{"compound": "sinoite (disilicon dinitride oxide)", "system": "V_Si, spin magnetic moments of 1 and 0 μB in charge states -1 and -2, respectively, metastable in charge state -2", "method": "HISS", "remark": "one charge is never the lowest (negative U)", "generalised configuration coordinate offset ΔQ between the -1 and -2 charge states [amu^½ Å]": 1.28, "largest single-atom relaxation between charge states -1 and -2 [Å]": 0.13}
{"compound": "4H-silicon carbide", "system": "Au_Si, at the h site of Si, total magnetic moment 2 μ_B for q = +1 and 3 μ_B for q = 0", "method": "DD-r2SCAN", "generalised configuration coordinate offset ΔQ between the +1 and 0 charge states [amu^½ Å]": 0.62, "largest single-atom relaxation between charge states +1 and 0 [Å]": 0.05}
{"compound": "IGZO", "space_group": "No. 10", "system": "N_O, no cation disorder, O site with first shell of 2 Ga + 2 Zn at mean distance 2.03 Å, net spin moment 1 μB in charge state 0 and 0 μB in charge state -1", "method": "DD-r2SCAN", "generalised configuration coordinate offset ΔQ between the 0 and -1 charge states [amu^½ Å]": 3.62, "largest single-atom relaxation between charge states 0 and -1 [Å]": 0.23}
{"compound": "β-gallium(III) oxide", "system": "V_O-Hᵢ associate, 3-fold Ga-coordinated O site, mean distance 1.91 Å, total magnetic moment 1 μB for q = +2 and 0 μB for q = +1, metastable configuration for q = +1", "method": "HISS", "remark": "one charge is never the lowest (negative U); the pair isn't bound at some charges", "generalised configuration coordinate offset ΔQ between the +2 and +1 charge states [amu^½ Å]": 3.78, "largest single-atom relaxation between charge states +2 and +1 [Å]": 0.33}
{"compound": "monoclinic hafnia", "system": "Rh_Hf, spin magnetic moments of 0 and 1 μB in charge states -3 and -4, respectively, metastable in charge state -3", "method": "DD-r2SCAN", "remark": "one charge is never the lowest (negative U)", "generalised configuration coordinate offset ΔQ between the -3 and -4 charge states [amu^½ Å]": 3.67, "largest single-atom relaxation between charge states -3 and -4 [Å]": 0.48}
{"compound": "hexagonal gallium nitride", "system": "Si_N, spin magnetic moments of 1 and 0 μB in charge states +4 and +3, respectively, metastable in charge state +4", "method": "DFT (r2SCAN)", "remark": "it has rearranged away from the named sites; one charge is never the lowest (negative U); the same atoms are lower as another defect; an unsure charge correction", "generalised configuration coordinate offset ΔQ between the +4 and +3 charge states [amu^½ Å]": 2.72, "largest single-atom relaxation between charge states +4 and +3 [Å]": 0.16}
{"compound": "interstitial hydrogen close to the interface of a-HfO₂ on 1L MoS₂", "system": "z = 4.3 Å into a-HfO₂ (z = 0 at interface 1), bonding neighbors: q = +1, 1 Hf + 1 O, and q = -1, 2 Hf", "method": "HSE06+D3(BJ)", "remark": "one site in one model; a metastable level; its depth differs with its charge; this method missed its lab check; includes rebonding", "mass-weighted structural difference between the equilibrium geometries in charge states 0 and -1 [amu^½ Å]": 10.9}
{"compound": "H_i near the interface of Al₀.₂₅Ga₀.₇₅As grown pseudomorphically on GaAs(001)", "system": "5.6 Å into the Al0.25Ga0.75As from interface 1, bonded to 1 As + 1 Ga at charge +1, bonded to 1 Al at charge -1", "method": "hybrid DFT (HSE06)", "remark": "one site in one model; a metastable level; this method missed its lab check; includes rebonding", "mass-weighted structural difference between the equilibrium geometries in charge states 0 and -1 [amu^½ Å]": 9.2}
{"compound": "diamond cubic silicon", "space_group": "No. 227", "system": "V_Si-Liᵢ associate, M_tot = 2 μ_B at q = -1, M_tot = 1 μ_B at q = -2", "method": "DD-r2SCAN", "remark": "the spin is unsure", "generalised configuration coordinate offset ΔQ between the -1 and -2 charge states [amu^½ Å]": 1.69, "largest single-atom relaxation between charge states -1 and -2 [Å]": 0.22}
{"compound": "C", "space_group": "Fd-3m", "system": "Cu on C's site, net spin 3 μB at charge 0 and 2 μB at charge -1", "method": "HISS", "generalised configuration coordinate offset ΔQ between the 0 and -1 charge states [amu^½ Å]": 0.85, "largest single-atom relaxation between charge states 0 and -1 [Å]": 0.09}
{"compound": "monoclinic zirconium dioxide", "system": "S_O, O site with 3 Zr ligands, mean bond length 2.09 Å, net spin moment 1 μB when the charge is +1 and 0 μB when it is 0", "method": "hybrid DFT (HSE06)", "remark": "it has rearranged away from the named sites; one charge is never the lowest (negative U)", "generalised configuration coordinate offset ΔQ between the +1 and 0 charge states [amu^½ Å]": 2.83, "largest single-atom relaxation between charge states +1 and 0 [Å]": 0.37}
{"compound": "corundum (aluminum oxide)", "system": "Rhᵢ, spin magnetic moments of 0 and 1 μB in charge states +3 and +2, respectively, metastable in charge state +3", "method": "hybrid DFT (HSE06)", "generalised configuration coordinate offset ΔQ between the +3 and +2 charge states [amu^½ Å]": 1.47, "largest single-atom relaxation between charge states +3 and +2 [Å]": 0.18}
{"compound": "zinc-blende ZnS", "space_group": "F-43m", "system": "Sn on Zn's site, net spin 1 μB at charge +1 and 0 μB at charge 0", "method": "DD-r2SCAN", "generalised configuration coordinate offset ΔQ between the +1 and 0 charge states [amu^½ Å]": 5.45, "largest single-atom relaxation between charge states +1 and 0 [Å]": 0.34}
{"compound": "rocksalt magnesium oxide", "system": "P_O, M_tot = 2 μ_B at q = +1, M_tot = 1 μ_B at q = 0", "method": "HISS", "generalised configuration coordinate offset ΔQ between the +1 and 0 charge states [amu^½ Å]": 1.53, "largest single-atom relaxation between charge states +1 and 0 [Å]": 0.13}
{"compound": "extra O atom at an interstitial site near the amorphous SiO₂/amorphous InGaZnO₄ interface", "system": "defect 6.2 Å deep in amorphous InGaZnO₄ from interface 2, attached to 1 In, 1 O and 1 Zn when its charge is +2, to 2 Ga, 1 In and 1 Zn when it is -2", "method": "hybrid DFT (HSE06)", "remark": "one site in one model; a metastable level; not converged with the cell's size; an unsure charge correction; this method missed its lab check; includes rebonding", "mass-weighted structural difference between the equilibrium geometries in charge states +2 and +1 [amu^½ Å]": 21.5}
{"compound": "cubic BAs", "space_group": "F-43m", "system": "vacancy of B, net spin 2 μB at charge -1 and 1 μB at charge -2", "method": "HISS", "remark": "the spin is unsure", "generalised configuration coordinate offset ΔQ between the -1 and -2 charge states [amu^½ Å]": 2.11, "largest single-atom relaxation between charge states -1 and -2 [Å]": 0.11}